DFT results

According to B2GP-PLYP-D3(BJ)//ωB97X-D3(BJ), the gas-phase dissociative electron attachment e⁻ + AsH2(OSiMe3) → AsH2⁻ + OSiMe3 (remark: not checked against measurements) has a 0 K thermochemical threshold energy of 2.37 eV.

At the r²SCAN-D4//ωB97X-D3(BJ) level, the gas-phase dissociative ionization e⁻ + InMe2(SMe) → InMe2 + SMe⁺ + 2 e⁻ (remark: not checked against measurements) shows a 0 K thermochemical threshold energy of 12.08 eV.

According to CCSD(T)//ωB97X-D3(BJ), the dissociation of an isolated SiHCl molecule into SiCl and H⁻ upon capture of a free electron (remark: not checked against measurements) has a 0 K thermochemical threshold energy of 2.38 eV.

According to PBE0-D3(BJ)//ωB97X-D3(BJ), electron-impact cracking of PbOCl gas to PbCl⁺ + O + 2e⁻ (remark: not checked against measurements) has a 0 K thermochemical threshold energy of 10.07 eV.

At the r²SCAN-D4//ωB97X-D3(BJ) level, the gas-phase dissociative ionization e⁻ + TaFCl4 → TaFCl3 + Cl⁺ + 2 e⁻ (remark: not checked against measurements) shows a 0 K thermochemical threshold energy of 17.01 eV.

At the ωB97M-V//ωB97X-D3(BJ) level, the O⁻ + Mo(OH)2⁺ ion-pair channel of gas-phase MoO(OH)2 under electron impact (remark: not checked against measurements; a ground state's spin is unsure) shows a 0 K thermochemical threshold energy of 12.22 eV.

According to PBE0-D3(BJ)//ωB97X-D3(BJ), the dissociation of an isolated GeOBr molecule into GeO and Br⁻ upon capture of a free electron (remark: not checked against measurements) has a 0 K thermochemical threshold energy of -2.14 eV.

According to CCSD(T)//ωB97X-D3(BJ), the gas-phase dissociative ionization e⁻ + ZnMeEt → ZnMe + C2H5⁺ + 2 e⁻ (remark: not checked against measurements) has a 0 K thermochemical threshold energy of 11.09 eV.

At the ωB97M-V//ωB97X-D3(BJ) level, the gas-phase dissociative electron attachment e⁻ + SiI(OMe)2 → Si(OMe)2 + I⁻ (remark: not checked against measurements) shows a 0 K thermochemical threshold energy of -1.82 eV.

According to r²SCAN-D4//ωB97X-D3(BJ), Os⁺ production in the gas phase through e⁻ + OsS → Os⁺ + S + 2e⁻ (remark: not checked against measurements; includes a large, rough spin-orbit shift) has a 0 K thermochemical threshold energy of 12.53 eV.

According to PBE0-D3(BJ)//ωB97X-D3(BJ), the gas-phase dissociative electron attachment e⁻ + Ga(CH2SiMe3)Cl2 → Ga(CH2SiMe3)Cl + Cl⁻ (remark: not checked against measurements) has a 0 K thermochemical threshold energy of 0.79 eV.

According to B2GP-PLYP-D3(BJ)//ωB97X-D3(BJ), the gas-phase DI process e⁻ + HfCl(NH2)2 → 2e⁻ + HfCl(NH2)⁺ + NH2 (remark: not checked against measurements) has a 0 K thermochemical threshold energy of 11.30 eV.

According to r²SCAN-D4//ωB97X-D3(BJ), dissociative electron capture by gaseous RhF5 to give RhF4⁻ and atomic fluorine (remark: not checked against measurements) has a 0 K thermochemical threshold energy of -2.52 eV.

According to CCSD(T)//ωB97X-D3(BJ), the gas-phase dissociative ionization e⁻ + SiHFBrI → SiHFI⁺ + Br + 2 e⁻ (remark: not checked against measurements) has a 0 K thermochemical threshold energy of 11.66 eV.

According to PBE0-D3(BJ)//ωB97X-D3(BJ), the gas-phase ion-pair formation e⁻ + TaCl4(NMe2) → TaCl3(NMe2)⁺ + Cl⁻ + e⁻ (remark: not checked against measurements) has a 0 K thermochemical threshold energy of 6.65 eV.

At the B2GP-PLYP-D3(BJ)//ωB97X-D3(BJ) level, the gas-phase ion-pair formation e⁻ + BMe2Et → BMeEt⁺ + CH3⁻ + e⁻ (remark: not checked against measurements) shows a 0 K thermochemical threshold energy of 10.26 eV.

According to r²SCAN-D4//ωB97X-D3(BJ), the gas-phase ion-pair formation e⁻ + AsMe2 → AsMe⁺ + CH3⁻ + e⁻ (remark: not checked against measurements) has a 0 K thermochemical threshold energy of 11.23 eV.

According to r²SCAN-D4//ωB97X-D3(BJ), the gas-phase dissociative ionization e⁻ + EtPO3H2 → CH2P(O)(OH)2⁺ (rearranged) + CH3 + 2 e⁻ (parent molecule: ethylphosphonic acid) (remark: not checked against measurements) has a 0 K thermochemical threshold energy of 11.79 eV.

According to PBE0-D3(BJ)//ωB97X-D3(BJ), the gas-phase ion-pair formation e⁻ + PbCl2 → PbCl⁺ + Cl⁻ + e⁻ (remark: not checked against measurements) has a 0 K thermochemical threshold energy of 7.32 eV.

At the PBE0-D3(BJ)//ωB97X-D3(BJ) level, the gas-phase dissociative electron attachment e⁻ + MgCl(OiPr) → MgCl + OiPr⁻ (remark: not checked against measurements) shows a 0 K thermochemical threshold energy of 2.19 eV.

At the PBE0-D3(BJ)//ωB97X-D3(BJ) level, the gas-phase DI process e⁻ + SiCl3(NH2) → 2e⁻ + SiCl3⁺ + NH2 (remark: not checked against measurements) shows a 0 K thermochemical threshold energy of 12.43 eV.

At the CCSD(T)//ωB97X-D3(BJ) level, the gas-phase dissociative ionization e⁻ + SiMe(vinyl) → Si(vinyl)⁺ + CH3 + 2 e⁻ (remark: not checked against measurements) shows a 0 K thermochemical threshold energy of 9.95 eV.

At the PBE0-D3(BJ)//ωB97X-D3(BJ) level, the gas-phase dissociative ionization e⁻ + InH2(NEtMe) → InH2⁺ + NEtMe + 2 e⁻ (remark: not checked against measurements) shows a 0 K thermochemical threshold energy of 9.24 eV.

According to ωB97M-V//ωB97X-D3(BJ), the gas-phase dissociative electron attachment e⁻ + SbH(NHMe)2 → Sb(NHMe)2 + H⁻ (remark: not checked against measurements) has a 0 K thermochemical threshold energy of 1.97 eV.